Simulation summary

AM05 predicts that ordered PbS$_{0.2}$Se$_{0.8}$ (C2/m) has a volume of 28.0 Å³/atom.

HSE06 gives CuNiY (P$\bar{6}$m2) (remark: without LO-TO splitting) a highest zone-center phonon of 227 cm-1.